Formula, Symmetry, System, Theory, Remark, Result
reaction cyclo[CH(Si)CHCHCHCH]* → (Cp)* + Si* on Ru/Si-terminated CsCl-type RuSi(110), -, -, r2SCAN+rVV10//rev-vdW-DF2, not checked against measurements, reaction energy for separately adsorbed reactants and products 0.42 eV
CCHCHCC* → CHCC* + CHC* on Ru(10-15), -, -, harmonic transition-state theory on optB88-vdW//rev-vdW-DF2, the same calculation in rev-vdW-DF2 missed its lab check on barriers, log10 of the rate constant of the forward reaction in s⁻¹ at 200 °C 2.6; log10 of the rate constant of the forward reaction in s⁻¹ at 300 °C 4.4; log10 of the rate constant of the forward reaction in s⁻¹ at 400 °C 5.8; log10 of the backward rate constant in site⁻¹ s⁻¹ at 300 °C and unit coverages 2.8
"pyridine adsorbed on fluorinated rutile TiO2(110), with 5.2 terminal F and 5.2 bridging F per nm²", -, "coverage 0.87 per nm², intact", r2SCAN+rVV10, "the surface is metastable, as it has a lower form", "min. d(N–Ti), adsorbate N to surface Ti 2.26 Å"
"rearranged form of bare C54-TiSi2(001), after adsorbing 7.7 H per nm²", -, "reaction H(g) → H(surface), lateral cell area of 1.57 nm²", RPBE//r2SCAN+rVV10, "not checked against measurements; a rebuilt layer, which a real surface needn't reach", mean differential reaction energy over the range from zero to this coverage -2.32 eV
gas-phase dissociative electron attachment e⁻ + GaCl2(OtBu) → GaCl2⁻ + OtBu, -, -, B2GP-PLYP-D3(BJ)//ωB97X-D3(BJ), not checked against measurements, thermochemical reaction threshold ΔE(0 K) 0.84 eV
"TiO2:Pb (rutile, 1 Pb_Ti + 1 V_O in 12 f.u.)", -, "lowest arrangement found, stress-free, space group Pm, the ideal rutile cell's axes a ≤ b, single domain at 0 K and fixed strain", r2SCAN+rVV10 with PBEsol's Born charges and ε∞, "this method missed its lab check; the rutile cell is partly reconstructed; the rutile cell can't hold a distortion that may lower it; the cell is polar, so this may be a frozen ferroelectric's response; undoped rutile TiO2 comes out much too soft", "c-axis relative permittivity between −1 and +1 MV/cm 185; field-induced polarisation along c at 1 MV/cm, stiffer sense 12.99 μC/cm2; energy-storage density W at E = 1 MV/cm (E ∥ c, stiffer polarity) 6.35 J/cm³; P_ind (1 MV/cm, c axis, softer polarity) 19.53 μC/cm2; U_stored (E = 1 MV/cm, E ∥ c, softer polarity) 9.40 J/cm³"
gaseous POF, -, name: fluorooxophosphorus, ωB97M-V//ωB97X-D3(BJ), -, GS spin multiplicity 1
Mo at the Σ3 symmetric tilt boundary with (112) boundary plane and [1-10] tilt axis in fcc Rh, -, one solute per 0.71 nm² of boundary area, DFT (r2SCAN), not checked against measurements, energy change on moving the solute from a substitutional site in bulk Rh to the free-surface site where cleavage leaves it 0.25 eV
bond scission of adsorbed SiFN(CH3)2 that gives N(CH3)2* and SiF* on Si-terminated WSi2(112) with the tetragonal crystal structure, -, -, r2SCAN+rVV10//rev-vdW-DF2, not checked against measurements; the surface itself rearranges, reaction energy for separately adsorbed reactants and products 0.02 eV
diamond cubic Si, Fd-3m, "interstitial Zr, net spin 2 μB at charge +2 and 3 μB at charge +1", DD-r2SCAN, "the spin is unsure; such barriers missed their lab check, and real ones can be far lower", "Marcus barrier for conduction-band electron capture by the +2 charge state 2.39 eV; ΔEb for h⁺ capture (Marcus), initial charge state +1 0.07 eV"
monoclinic gallium oxide, -, "As replacing O (As_O), 3-coordinate O site, mean O–Ga bond length 1.91 Å, spin-only moments 0 μB (charge +3) and 1 μB (charge +2), charge +3 in a higher-lying local minimum", DD-r2SCAN, it has rearranged away from the named sites; a lower electronic state was found; one charge is never the lowest (negative U); such values missed their lab check, "Franck–Condon relaxation energy in charge state +3 after a vertical transition from charge state +2 2.13 eV; S (q = +3, from the q = +2 geometry) 43; 1D effective phonon energy ħΩ, charge +3, +3/+2 CCD 47 meV; Franck–Condon relaxation energy in charge state +2 after a vertical transition from charge state +3 1.99 eV; S (q = +2, from the q = +3 geometry) 65; 1D effective phonon energy ħΩ, charge +2, +3/+2 CCD 28 meV"
amorphous indium-zinc oxide (1:2 In:Zn), -, "O atom (neighbours Zn at 1.90 Å (which has 4 O), In at 2.06 Å (5 O), In at 2.10 Å (5 O); H at 2.24 Å; 2.24 Å from the defect) at interstitial H (charge 0; as H on metal; nearest metals Zn at 2.2 Å, In at 2.5 Å, In at 2.6 Å, In at 2.9 Å and Zn at 3.0 Å)", DFT (r2SCAN), a learned potential made the glass; the structure isn't a minimum in HSE06; this form is never the stable one in HSE06, s-channel spin population in the atom's projector augmented-wave sphere 0.007 electrons; l = 1 projected spin population in the atom's PAW augmentation sphere 0.072 electrons
tungsten, Im-3m, "unsupported (111) film with a thickness of 0.46 nm, made, [1-21] transport, 5 ML slab, 300 K", PBEsol on rescaled r2SCAN geometries, not checked against measurements; very sensitive to the Fermi level, width-normalised Sharvin conductance GSh/W 1.76 G₀/nm; G_ballistic/A 0.300 ×10¹⁵ S/m²; ballistic conductance per unit area relative to bulk 0.318; σ/σ_bulk (same constant τ) 0.114
the gas-phase dissociative electron attachment e⁻ + Co(SiH3)(CO) → Co(SiH3)⁻ + CO, -, -, B2GP-PLYP-D3(BJ)//ωB97X-D3(BJ), not checked against measurements; a ground state's spin is unsure; an electronic state is unsure, thermochemical reaction threshold ΔE(0 K) 1.33 eV
scission of the Si-N bond of Si(OH)3-NH2 (a Si3N4 model cluster) by NH2O⁻ in aqueous solution, -, "1 M etchant, 3 more waters treated explicitly, associative channel", ωB97M-V/C-PCM//B3LYP-D4, this method missed its lab check, "ΔG(separated reactants → reactant complex) at 25 °C -24.5 kJ/mol; Gibbs energy of activation Δ‡G for TS1 measured from the isolated reactants (formation of the Si-O bond, 25 °C) 17.6 kJ/mol; free energy of intermediate 1 (adduct) at 25 °C with respect to the separated reactants 5.4 kJ/mol; ΔG‡(TS2, H transfer) measured from the separated reactants at 25 °C 16.3 kJ/mol; Gibbs free energy of the second intermediate (adduct) relative to the separated reactants at 25 °C 0.8 kJ/mol; ΔG(TS3, H transfer) vs. separated reactants at 25 °C 5.2 kJ/mol"
V_O with added S near the a-SiO2/a-InGaZnO4 interface (model 2), -, 3.2 angstroms inside the InGaZnO4 (amorphous) from interface 1, hybrid DFT (HSE06), one site in one model; a nearby site is lower; a lower state of another sort isn't counted; a lower structure may be missing; not checked against measurements, "passivation reaction energy (negative if exothermic) exchanging atoms with orthorhombic S8 (Fermi level at mid-gap of amorphous InGaZnO4) -0.14 eV; passivation reaction energy using H2S as the source and giving off H2 (negative for exothermic), with EF at mid-gap of amorphous InGaZnO4 0.28 eV"